DFT results

PBEsol run on Zr5NbC6 [C2/m], (010) surface, 9.8 Å film finished: γ_surf = 3.4 J m-2
EAM (force field) run on Ag2Cu7 [Immm], (001) surface, 12.5 Å film finished: γ_surf = 1.0 J m-2
r2SCAN+D3(BJ)+SOC run on BaGa2Ge2 [Cmcm], (110) surface, 12.2 Å film (remark: doubtful: it includes the strain energy of another functional's geometry) finished: γ_surf = 1.0 J m-2
MS-B86bl run on AlTaSi(0001) [P3212, No. 153], 13.5 Å film finished: γ_surf = 2.1 J m-2
r2SCAN+D4 run on HgZnO2 [R-3m], (11-20) surface, 6.4 Å film finished: γ_surf = 0.6 J m-2
HSE06 run on eta-Sn4Au(010) [Ccce, No. 68], 11.8 Å film (remark: doubtful: it includes the strain energy of another functional's geometry) finished: γ_surf = 0.4 J m-2
PBEsol run on Na2PdH6 [Fm-3m], (111) surface, 4.2 Å film finished: γ_surf = 0.2 J m-2
r2SCAN run on Tl2PdF6(110) [Fm-3m, No. 225], 9.0 Å film finished: γ_surf = 0.2 J m-2
PET-OMAD-S (machine-learned potential) run on wurtzite AlAs(11-20) [P63mc, No. 186], 6.0 Å film finished: γ_surf = 0.7 J m-2
PBEsol run on ScBaSi(101) [P4/nmm, No. 129], 8.0 Å film finished: γ_surf = 1.0 J m-2
HSE06 run on GaNi5Ir2(110) [Fmmm, No. 69], 4.2 Å film (remark: doubtful: it includes the strain energy of another functional's geometry) finished: γ_surf = 1.2 J m-2
PET-OMat-S (machine-learned potential) run on Cu2BaSi(100) [Pmmn, No. 59], 4.2 Å film finished: γ_surf = 0.8 J m-2
r2SCAN run on Rh2NiZn3 [P-3m1], (10-10) surface, 3.6 Å film finished: γ_surf = 2.1 J m-2
r2SCAN run on AlInSe2(001) [C2/c, No. 15], 9.8 Å film finished: γ_surf = 0.5 J m-2
PET-OMat-S (machine-learned potential) run on Ti3In [Fm-3m], (110) surface, 4.6 Å film (remark: doubtful: the cells may differ in a second way, such as a distortion that only some of them made, so their differences needn't come from the stated change) finished: γ_surf = 1.3 J m-2
LDA run on V2NiS4(010) [C2/m, No. 12], 7.9 Å film (remark: doubtful: it includes the strain energy of another functional's geometry) finished: γ_surf = 1.0 J m-2
N12 run on MoV8(101) [I4/mmm, No. 139], 8.5 Å film (remark: doubtful: it includes the strain energy of another functional's geometry) finished: γ_surf = 2.9 J m-2
PET-OMat-S (machine-learned potential) run on Pd2TbGe2(100) [I4/mmm, No. 139], 8.4 Å film finished: γ_surf = 1.1 J m-2
HSE06 run on LuYS3(110) [Cmcm, No. 63], 14.3 Å film finished: γ_surf = 1.0 J m-2
vdW-DF3-opt1 run on MgPd8 [I4/mmm], (100) surface, 16.5 Å film (remark: doubtful: it includes the strain energy of another functional's geometry) finished: γ_surf = 2.1 J m-2
WC run on Na2KCsTe2(10-10) [P-3m1, No. 164], 13.9 Å film (remark: doubtful: it includes the strain energy of another functional's geometry) finished: γ_surf = 0.5 J m-2
r2SCAN run on Ru2PtAg [R3m], (11-20) surface, 4.1 Å film finished: γ_surf = 2.3 J m-2
MEAM (force field) run on Ni4Fe5Mn(110) [P4mm, No. 99], 6.9 Å film finished: γ_surf = 2.1 J m-2
PBEsol run on Ti2V3Si4 [P21/c], (100) surface, 12.1 Å film finished: γ_surf = 2.4 J m-2
PET-MAD-S 1.6 (machine-learned potential) run on Ru4WV5(110) [P4/mmm, No. 123], 4.2 Å film finished: γ_surf = 2.6 J m-2
MACE-MPA-0 (machine-learned potential) run on Zn8PdCa3(100) [C2/m, No. 12], 13.1 Å film finished: γ_surf = 0.8 J m-2
r2SCAN+SOC run on Rh3Mg2Ge2(10-11) [R-3m, No. 166], 7.2 Å film (remark: doubtful: it includes the strain energy of another functional's geometry) finished: γ_surf = 1.6 J m-2
r2SCAN run on RhSc6As2(10-10) [P-62m, No. 189], 19.0 Å film finished: γ_surf = 0.9 J m-2
HSE06 run on ScHf2N3 [P-3m1], (10-10) surface, 11.0 Å film (remark: doubtful: it includes the strain energy of another functional's geometry) finished: γ_surf = 3.0 J m-2
SCAN run on monoclinic AlNbO4 [C2/m], (110) surface, 10.7 Å film (remark: doubtful: it includes the strain energy of another functional's geometry) finished: γ_surf = 1.0 J m-2
PET-OMat-S (machine-learned potential) run on Zr5Se4(110) [I4/m, No. 87], 14.6 Å film finished: γ_surf = 0.5 J m-2
r2SCAN run on AlHf2Si2(100) [Immm, No. 71], 7.7 Å film finished: γ_surf = 1.9 J m-2